{"compound": "NbO2", "system": "sheet, -1.6% uniaxial strain along a shortest lattice vector", "method": "rev-vdW-DF2", "remark": "doubtful: the cells may differ in a second way, such as a distortion that only some of them made, so their differences needn't come from the stated change", "density of states within about 0.2 eV of the Fermi level [states/eV per atom]": 0.513, "energy relative to the unstrained cell [meV/atom]": -2.499, "uniaxial stress, positive in tension [N/m]": -1.279}
{"compound": "Na2CaNI", "space_group": "P4/mmm", "method": "PBE", "lattice constant a [Å]": 4.963, "lattice constant c [Å]": 4.737, "density [g/cm³]": 3.231, "mean distance to the nearest neighbour [Å]": 2.626, "shortest distance from I to its first shell of neighbours [Å]": 3.430, "longest distance from I to its first shell of neighbours [Å]": 3.509}
{"compound": "ordered GeTe0.25Se0.75", "space_group": "R3m, No. 160", "system": "uniaxial strain ε = +1.2% along [0001]", "method": "PET-MAD-S 1.6 (machine-learned potential)", "remark": "doubtful: it relaxed to a cell whose proportions differ from the given one's by over 8%", "energy relative to the unstrained cell [meV/atom]": 0.174, "uniaxial stress, positive in tension [GPa]": 0.127}
{"compound": "La2 Mg1 S4", "space_group": "Fd-3m, No. 227", "system": "at a pressure of 3 GPa", "method": "PBEsol", "volume [Å³ per atom]": 26.1}
{"compound": "Ba1 Cu1 Hf1 O4", "space_group": "I4mm, No. 107", "system": "at a pressure of 8 GPa", "method": "PBEsol", "computed band gap [eV]": 0.00}
{"compound": "As1 Ga1 In1 P1", "space_group": "Cm, No. 8", "method": "PBEsol", "computed band gap [eV]": 0.38}
{"compound": "As2 Pd2 Sr1", "space_group": "I4/mmm, No. 139", "method": "PBE", "lowest optical phonon at the zone centre (negative if imaginary) [cm⁻¹]": 20.15}
{"compound": "Ca2 Mo1 O8 W1", "space_group": "I-4, No. 82", "method": "HSE06@PBE", "computed smallest direct gap [eV]": 5.436}